rev-vdW-DF2 gives Mo(321) (stepped surface) with Sb on one top-plane Mo site a height of Sb above the clean surface's top atoms of 0.47 Å, a displacement of Sb from the lattice site of 0.49 Å, a distance from Sb to the nearest Mo of 2.78 Å, a Bader charge of Sb of -0.42 e and a largest displacement of a host atom of 0.13 Å.

rev-vdW-DF2 gives a single Sb-for-Co substitution 0.1 Å under the mixed Co–Si termination of CoSi(100) (Sb relaxes off the site) (remark: metastable, as the impurity lies lower away from the site) a height of Sb above the clean surface's top atoms of 1.00 Å, a displacement of Sb from the lattice site of 1.11 Å, a distance from Sb to the nearest Si of 2.64 Å, a distance from Sb to the nearest Co of 2.91 Å, a Bader charge of Sb of 0.13 e and a largest displacement of a host atom of 0.21 Å.

rev-vdW-DF2 predicts that Sb in place of one Al atom 5.4 Å below the Al-terminated Al3Ti(110) surface has a height of Sb above the clean surface's top atoms of -5.30 Å, a displacement of Sb from the lattice site of 0.06 Å, a distance from Sb to the nearest Al of 2.79 Å, a distance from Sb to the nearest Ti of 2.85 Å, a Bader charge of Sb of -1.48 e and a largest displacement of a host atom of 0.17 Å.

rev-vdW-DF2 predicts that one Sb-for-Si substitution 1.5 Å deep in IrSi(011) with Si termination (axes b < a < c) (remark: metastable, as the impurity lies lower away from the site) has a height of Sb above the clean surface's top atoms of -1.55 Å, a displacement of Sb from the lattice site of 0.25 Å, a distance from Sb to the nearest Ir of 2.58 Å, a distance from Sb to the nearest Si of 2.77 Å, a Bader charge of Sb of 0.77 e and a largest displacement of a host atom of 0.41 Å.

rev-vdW-DF2 gives substitutional Sb on the Ni site 3.8 Å below the Ni-terminated δ-Ni₂Si(100) surface (axes b < a < c) (remark: a host atom moved far off its site; metastable, as a structure with a displaced host atom lies lower) a height of Sb above the clean surface's top atoms of -3.58 Å, a displacement of Sb from the lattice site of 0.36 Å, a distance from Sb to the nearest Ni of 2.50 Å, a distance from Sb to the nearest Si of 2.75 Å, a Bader charge of Sb of 0.32 e and a largest displacement of a host atom of 1.41 Å.

rev-vdW-DF2 gives one antimony atom incorporated on the ruthenium sublattice of RuAl at 4.3 Å below the aluminum-terminated (100) face a height of Sb above the clean surface's top atoms of -4.28 Å, a displacement of Sb from the lattice site of 0.02 Å, a distance from Sb to the nearest Al of 2.79 Å, a distance from Sb to the nearest Ru of 2.89 Å, a Bader charge of Sb of -0.58 e and a largest displacement of a host atom of 0.25 Å.

rev-vdW-DF2 predicts that one antimony atom replacing silicon 4.2 Å into CsCl-type RuSi from the (110) facet terminated by ruthenium and silicon has a height of Sb above the clean surface's top atoms of -4.17 Å, a displacement of Sb from the lattice site of 0.04 Å, a distance from Sb to the nearest Ru of 2.58 Å, a distance from Sb to the nearest Si of 2.99 Å, a Bader charge of Sb of 0.69 e and a largest displacement of a host atom of 0.14 Å.

rev-vdW-DF2 predicts that Rh(100) with one Rh atom 3.7 Å below the surface replaced by Sb has a height of Sb above the clean surface's top atoms of -3.71 Å, a displacement of Sb from the lattice site of 0.02 Å, a distance from Sb to the nearest Rh of 2.74 Å, a Bader charge of Sb of 0.70 e and a largest displacement of a host atom of 0.09 Å.

rev-vdW-DF2 predicts that Sb in place of one Ru atom 2.3 Å below the stepped Ru(10-15) surface has a height of Sb above the clean surface's top atoms of -2.29 Å, a displacement of Sb from the lattice site of 0.03 Å, a distance from Sb to the nearest Ru of 2.64 Å, a Bader charge of Sb of 0.58 e and a largest displacement of a host atom of 0.16 Å.

rev-vdW-DF2 predicts that one antimony atom incorporated on the zirconium sublattice of ZrSi₂ at 1.1 Å below the silicon-terminated (021) face (axes c < a < b, Sb relaxes off the site) has a height of Sb above the clean surface's top atoms of 0.90 Å, a displacement of Sb from the lattice site of 1.99 Å, a distance from Sb to the nearest Si of 2.70 Å, a Bader charge of Sb of 0.11 e and a largest displacement of a host atom of 0.50 Å.

rev-vdW-DF2 predicts that Ir(111) with one Ir atom 4.4 Å below the surface replaced by Sb has a height of Sb above the clean surface's top atoms of -4.38 Å, a displacement of Sb from the lattice site of 0.02 Å, a distance from Sb to the nearest Ir of 2.76 Å, a Bader charge of Sb of 0.95 e and a largest displacement of a host atom of 0.10 Å.

rev-vdW-DF2 gives Sb in place of one Pd atom in the top plane of the Pd(111) surface a height of Sb above the clean surface's top atoms of 0.02 Å, a displacement of Sb from the lattice site of 0.02 Å, a distance from Sb to the nearest Pd of 2.77 Å, a Bader charge of Sb of 0.63 e and a largest displacement of a host atom of 0.04 Å.

rev-vdW-DF2 gives Al/Ir-terminated IrAl(110) with one Ir atom 2.3 Å below the surface replaced by Sb a height of Sb above the clean surface's top atoms of -1.87 Å, a displacement of Sb from the lattice site of 0.47 Å, a distance from Sb to the nearest Ir of 2.70 Å, a distance from Sb to the nearest Al of 2.78 Å, a Bader charge of Sb of 0.00 e and a largest displacement of a host atom of 0.54 Å.

rev-vdW-DF2 predicts that one Sb-for-Al substitution 1.1 Å deep in Al₃Ta(110) with Al termination (Sb relaxes off the site) has a height of Sb above the clean surface's top atoms of 0.80 Å, a displacement of Sb from the lattice site of 1.85 Å, a distance from Sb to the nearest Al of 2.76 Å, a distance from Sb to the nearest Ta of 3.31 Å, a Bader charge of Sb of -1.13 e and a largest displacement of a host atom of 0.11 Å.

rev-vdW-DF2 gives Sb in place of one Mo atom 2.4 Å below the Si-terminated Mo3Si(110) surface (remark: metastable, as a structure with a displaced host atom lies over 1 eV lower) a height of Sb above the clean surface's top atoms of -2.29 Å, a displacement of Sb from the lattice site of 0.09 Å, a distance from Sb to the nearest Mo of 2.57 Å, a distance from Sb to the nearest Si of 2.64 Å, a Bader charge of Sb of -0.05 e and a largest displacement of a host atom of 0.18 Å.

rev-vdW-DF2 predicts that a single Sb-for-Al substitution 4.3 Å under the mixed Al–Rh termination of RhAl(110) has a height of Sb above the clean surface's top atoms of -4.27 Å, a displacement of Sb from the lattice site of 0.04 Å, a distance from Sb to the nearest Rh of 2.58 Å, a distance from Sb to the nearest Al of 3.05 Å, a Bader charge of Sb of 0.61 e and a largest displacement of a host atom of 0.12 Å.